Simulation summary

formula & symmetry & system & functional & remark & result \\
\hline
CuBiOTe & P4/nmm & -1.5% uniaxial strain along [100] & PET-MAD-S 1.6 (machine-learned potential) & - & energy relative to the unstrained cell 1.368 meV/atom; uniaxial stress, positive in tension -1.489 GPa \\
Ga3AlP2As2 & R3m & +2% biaxial strain in the (11-20) plane & r2SCAN+D3(BJ)-ATM & - & energy relative to the unstrained cell 9.382 meV/atom; mean in-plane stress, positive in tension 3.444 GPa \\
Pt3RhCu2Al6 & #107 & +2% (001) biaxial strain & DFT-HSE06 & doubtful & energy relative to the unstrained cell 7.148 meV/atom \\
wurtzite CdTe & - & ε_biax = +1.5% in the (11-20) plane, all other strains zero & MS1 & - & energy relative to the unstrained cell 3.561 meV/atom; mean in-plane stress, positive in tension 1.242 GPa \\
Pt7Ni & #225 & -1% (001) biaxial strain & MEAM (force field) & - & energy relative to the unstrained cell 2.433 meV/atom; mean in-plane stress, positive in tension -2.745 GPa \\
Si & Ia-3 & -1.2% uniaxial strain along [111] & DFT (LDA) & - & energy relative to the unstrained cell 1.226 meV/atom; uniaxial stress, positive in tension -1.829 GPa \\
W3MoS3Se5 & P3m1 & -2% biaxial strain in the (0001) plane & PET-OMAD-S+D3(BJ) (machine-learned potential) & - & energy relative to the unstrained cell 12.90 meV/atom; mean in-plane stress, positive in tension -5.980 GPa \\
SrCaAuSb & #216 & +1.5% uniaxial deformation along [100] & r2SCAN+rVV10 & - & energy relative to the unstrained cell 0.999 meV/atom; uniaxial stress, positive in tension 0.785 GPa \\